crystal	system	method	remark	¹¹⁵In quadrupolar coupling constant C_Q [MHz]
InGaZnO₄ in a low-density amorphous state at 5.53 g/cm³	In atom (bonded to 5 O; 3.93 Å from the defect) at an O vacancy holding one H (charge -1; as H on metal; the missing O was bonded to 3 In and 1 Ga; nearest metals Zn at 1.4 Å, In at 1.8 Å, In at 2.3 Å, Ga at 3.0 Å and Ga at 3.5 Å)	LAK on r²SCAN geometries	such values missed their lab check, which had only other elements; a learned potential made the glass; metals trap two of the electrons, and in HSE06 such forms are almost never as stable as charge +1; includes a lasting rearrangement of the glass	139
a-In-Zn-O (cation ratio In:Zn = 1:3)	In atom (bonded to 6 O; 2.30 Å from the defect) at interstitial H (charge -1; as a hydroxyl; nearest metals In at 2.3 Å, Zn at 2.4 Å, Zn at 2.6 Å, In at 2.7 Å and Zn at 2.7 Å)	LAK on r²SCAN geometries	such values missed their lab check, which had only other elements; a learned potential made the glass; it may ionize in a larger cell; metals trap two of the electrons, and in HSE06 such forms are almost never as stable as charge +1	-84